Simulation summary

At the rev-vdW-DF2 level, an ordered monolayer of the phosphonic acid C12H27O3P (R-PO(OH)2 → RPO3H* + ½ H2, R = dodecyl) on clean Ir(111) single-crystal surface (5.24 × 10¹⁴ molecules/cm², 1 per cell) (remark: this kind of calculation missed its lab check; such tilts were far too large) shows a polar angle of the tail axis measured from the substrate normal of 15 deg.